Simulation summary

compound	symmetry	case	method	remark	result
beta-Ga2O3	C2/m	Sr on Ga's site, on the Ga site with 6 O neighbours at a mean 2.00 Å, net spin 2 μB at charge +1 and 1 μB at charge 0, in a metastable form at charge 0	DD-r2SCAN	the same atoms are lower as another defect; from an extrapolated curve; such barriers missed their lab check, and real ones can be far lower	electron capture barrier E_b (classical, CCD, initial charge state q = +1) 1.20 eV
wurtzite GaN	-	pair made of substitutional Ca on the Ga site and substitutional Cd on the Ga site, spin-polarized, total moment 1 μB at charge state -1 and 0 μB at charge state -2, not the lowest-energy structure but a metastable one at charge state -2	HSE06 hybrid DFT	the pair isn't bound at some charges; from an extrapolated curve; such barriers missed their lab check, and real ones can be far lower	ΔE_b for hole capture, q = -2 (classical, from potential energy curves along the configuration coordinate) 0.44 eV
monoclinic HfO2	P21/c	Mg on Hf's site next to interstitial H, net spin 1 μB at charge 0 and 0 μB at charge -1	HSE06 hybrid DFT	one charge is never the lowest (negative U); the host also self-traps holes; from an extrapolated curve; such barriers missed their lab check, and real ones can be far lower	ΔE_b for hole capture, q = -1 (classical, from potential energy curves along the configuration coordinate) 0.07 eV; activation barrier for capture of a hole at charge -1, Marcus model 0.10 eV
4H-SiC	P63mc, no. 186	pair made of antisite C on the Si sublattice and a Si vacancy defect, hexagonal and quasi-cubic Si sites, net spin 0 μB at charge 0 and 1 μB at charge -1, metastable configuration at charge -1	HISS	the spin is unsure; may be a broken-symmetry spin state; from an extrapolated curve; such barriers missed their lab check, and real ones can be far lower	ΔE_b for hole capture, q = -1 (classical, from potential energy curves along the configuration coordinate) 1.62 eV
diamond cubic Si	-	pair made of substitutional Bi and interstitial Si, spin-polarized, total moment 1 μB at charge state +2 and 0 μB at charge state +1, not the lowest-energy structure but a metastable one at charge state +1	HISS	one charge is never the lowest (negative U); it has rearranged away from the named sites; the pair isn't bound at some charges; from an extrapolated curve; such barriers missed their lab check, and real ones can be far lower	ΔE_b for hole capture, q = +1 (classical, from potential energy curves along the configuration coordinate) 0.06 eV